Simulation summary

Calculations on CsCuPaTe<sub>4</sub> in P2<sub>1</sub>/m with r²SCAN+rVV10 yield a mean Bader charge (Cs) of 0.76 e, a mean Bader charge (Cu) of 0.13 e, a mean Bader charge (Pa) of 1.86 e and a mean Bader charge (Te) of -0.69 e.

With r²SCAN, we obtain for AgS<sub>4</sub>SnY in Imma a mean Bader charge (Ag) of 0.49 e, a mean Bader charge (Y) of 2.05 e, a mean Bader charge (Sn) of 1.68 e and a mean Bader charge (S) of -1.06 e.

With r²SCAN, we obtain for LaMg<sub>2</sub>Zn in F-43m a mean Bader charge (La) of 0.86 e, a mean Bader charge (Mg) of 0.41 e and a mean Bader charge (Zn) of -1.68 e.

Calculations on Cu<sub>2</sub>HfSi in Cmcm with r²SCAN yield a mean Bader charge (Cu) of -0.51 e, a mean Bader charge (Hf) of 1.65 e and a mean Bader charge (Si) of -0.64 e.

Calculations on AuNiSr<sub>2</sub> in Amm2 with r²SCAN yield a mean Bader charge (Sr) of 1.28 e, a mean Bader charge (Ni) of -1.04 e and a mean Bader charge (Au) of -1.52 e.

With r²SCAN, we obtain for Ti2MnIr2CuGa2 in P-4m2 a mean Bader charge (Ti) of 1.43 e, a mean Bader charge (Mn) of 0.40 e, a mean Bader charge (Ir) of -1.74 e, a mean Bader charge (Cu) of -0.18 e and a mean Bader charge (Ga) of 0.20 e.

With r²SCAN, we obtain for K3LuSi3O9 in Pmn21 a mean Bader charge (K) of 0.87 e, a mean Bader charge (Lu) of 2.27 e, a mean Bader charge (Si) of 3.31 e and a mean Bader charge (O) of -1.65 e.

Calculations on AuSb<sub>2</sub> in P-3m1 with r²SCAN+rVV10 yield a mean Bader charge (Au) of -0.65 e and a mean Bader charge (Sb) of 0.33 e.